Task: estimate the SevenNet-l3i5 (machine-learned potential) result for trigonal AgTlGeCl6 [P312] (remark: without LO-TO splitting).
Answer: highest-frequency Γ mode without LO–TO splitting 267 cm⁻¹

Task: estimate the DFT-PBEsol result for tetragonal MgTl2SiSe4 [I-42m] (lattice fixed to that of MgTl2SiTe4) (remark: without LO-TO splitting).
Answer: highest-frequency Γ mode without LO–TO splitting 390 cm⁻¹

Q: What does DFT-r2SCAN give for CuPt-ordered InAlP2 [R3m] (at 3 GPa) (remark: without LO-TO splitting)?
A: The highest-frequency Γ mode without LO–TO splitting is 443 cm⁻¹.

Q: What does PET-MAD-S 1.6+D3(BJ) (machine-learned potential) give for monoclinic ordered Mg0.5Zn0.5PbBr4 [C2/m] (under uniaxial strain of -4.5% in the [010] direction, other dimensions fixed) (remark: without LO-TO splitting)?
A: The highest-frequency Γ mode without LO–TO splitting is 253 cm⁻¹.

Q: What does DFT-r2SCAN give for monoclinic ordered In0.5Al0.25Ga0.25P0.25As0.75 [Cm] (remark: without LO-TO splitting)?
A: The highest-frequency Γ mode without LO–TO splitting is 385 cm⁻¹.

Task: estimate the DFT-HSE06 result for monoclinic ordered AgGaS0.5Se1.5 [C2] (biaxially strained by +1.6% in the (001) plane, cell otherwise fixed) (remark: without LO-TO splitting).
Answer: highest-frequency Γ mode without LO–TO splitting 323 cm⁻¹

Q: What does DFT-r2SCAN give for rhombohedral Ca2AgO6I [R3] (+4.5% uniaxial deformation along [1-100]) (remark: without LO-TO splitting)?
A: The highest-frequency Γ mode without LO–TO splitting is 665 cm⁻¹.

Q: What does DFT-PBEsol give for orthorhombic Sr2NiP [Amm2] (remark: without LO-TO splitting)?
A: The highest-frequency Γ mode without LO–TO splitting is 332 cm⁻¹.

Q: What does DFT-HSE06 give for rhombohedral In5Ga2P5As2 [R3m] (P = 1 GPa) (remark: without LO-TO splitting)?
A: The highest-frequency Γ mode without LO–TO splitting is 377 cm⁻¹.

Q: What does MACE-MPA-0 (machine-learned potential) give for trigonal KIrSe2 [P-3m1] (remark: without LO-TO splitting)?
A: The highest-frequency Γ mode without LO–TO splitting is 200 cm⁻¹.

Q: What does DFT-r2SCAN give for tetragonal copper(I) tetraiodomercurate(II) (-3% uniaxial deformation along [001]) (remark: without LO-TO splitting)?
A: The highest-frequency Γ mode without LO–TO splitting is 133 cm⁻¹.

Task: estimate the DFT-PBEsol result for orthorhombic ordered In0.5Al0.5P0.5As0.5 [Pmm2] (+1.5% uniaxial deformation along [001]) (remark: without LO-TO splitting).
Answer: highest-frequency Γ mode without LO–TO splitting 406 cm⁻¹

Task: estimate the DFT-HSE06 result for cubic WRu3 [Pm-3m] (remark: without LO-TO splitting).
Answer: highest-frequency Γ mode without LO–TO splitting 191 cm⁻¹

Q: What does PET-OMAD-S (machine-learned potential) give for cubic titanium diselenide [Fd-3m] (remark: without LO-TO splitting)?
A: The highest-frequency Γ mode without LO–TO splitting is 295 cm⁻¹.

Q: What does PET-MAD-S 1.6 (machine-learned potential) give for Na2SnGeI6 [R3] (remark: without LO-TO splitting)?
A: The highest-frequency Γ mode without LO–TO splitting is 161 cm⁻¹.

Task: estimate the EAM (force field) result for orthorhombic MgPd5 [Cmmm] (remark: without LO-TO splitting).
Answer: highest-frequency Γ mode without LO–TO splitting 345 cm⁻¹

Q: What does PET-OMAD-S+D3(BJ) (machine-learned potential) give for monoclinic InGa5Te3Se3 [Cm] (remark: without LO-TO splitting)?
A: The highest-frequency Γ mode without LO–TO splitting is 288 cm⁻¹.

Q: What does optB88-vdW give for YSi2 [P6/mmm] (+1.6% uniaxial strain along [0001]) (remark: without LO-TO splitting)?
A: The highest-frequency Γ mode without LO–TO splitting is 384 cm⁻¹.

Q: What does HSEsol give for tetragonal Sc3ZnAl2 [P4/mmm] (ε_biax = +3% in the (110) plane) (remark: without LO-TO splitting)?
A: The highest-frequency Γ mode without LO–TO splitting is 282 cm⁻¹.

Q: What does DFT (LDA) give for orthorhombic Be2C3 [Pnnm] (remark: without LO-TO splitting)?
A: The highest-frequency Γ mode without LO–TO splitting is 1891 cm⁻¹.

Q: What does HSE06+D3 give for rhombohedral LaFClI [R3m] (ε_biax = -1.5% in the (0001) plane) (remark: without LO-TO splitting)?
A: The highest-frequency Γ mode without LO–TO splitting is 327 cm⁻¹.

Task: estimate the DFT-HSE06 result for cubic Pb3SnO [Pm-3m] (remark: without LO-TO splitting).
Answer: highest-frequency Γ mode without LO–TO splitting 73 cm⁻¹

Q: What does SevenNet-l3i5 (machine-learned potential) give for Nb2Mo2CN3 [Pm] (remark: without LO-TO splitting)?
A: The highest-frequency Γ mode without LO–TO splitting is 665 cm⁻¹.

Task: estimate the SevenNet-l3i5 (machine-learned potential) result for orthorhombic Hf2TiZr6Ag3 [Cmmm] (ε_biax = +1.5% in the (001) plane) (remark: without LO-TO splitting).
Answer: highest-frequency Γ mode without LO–TO splitting 196 cm⁻¹

Q: What does MACE-MPA-0 (machine-learned potential) give for BaSrZr2O6 [Imm2] (remark: without LO-TO splitting)?
A: The highest-frequency Γ mode without LO–TO splitting is 741 cm⁻¹.

Q: What does SOGGA11 give for tetragonal ScSbSe [I4/mmm] (lattice fixed to that of ScAsSe) (remark: without LO-TO splitting)?
A: The highest-frequency Γ mode without LO–TO splitting is 263 cm⁻¹.

Q: What does DFT-r2SCAN give for trigonal Sc6O [P-31m] (-4.5% uniaxial deformation along [0001]) (remark: without LO-TO splitting)?
A: The highest-frequency Γ mode without LO–TO splitting is 374 cm⁻¹.

Task: estimate the DFT-PBEsol result for rhombohedral ordered InP0.4As0.4Sb0.2 [R3m] (remark: without LO-TO splitting).
Answer: highest-frequency Γ mode without LO–TO splitting 310 cm⁻¹

Q: What does DFT-PBEsol give for trigonal Al3PSb2 [P3m1] (+0.8% uniaxial deformation along [0001]) (remark: without LO-TO splitting)?
A: The highest-frequency Γ mode without LO–TO splitting is 423 cm⁻¹.

Task: estimate the AM05 result for tetragonal TaIr [P4/mmm] (remark: without LO-TO splitting).
Answer: highest-frequency Γ mode without LO–TO splitting 181 cm⁻¹

Task: estimate the DFT-HSE06 result for tetragonal TiTaHfAl5 [P4/mmm] (remark: without LO-TO splitting).
Answer: highest-frequency Γ mode without LO–TO splitting 313 cm⁻¹

Task: estimate the DFT-HSE06 result for rhombohedral NiSnF6 [R-3] (remark: without LO-TO splitting).
Answer: highest-frequency Γ mode without LO–TO splitting 635 cm⁻¹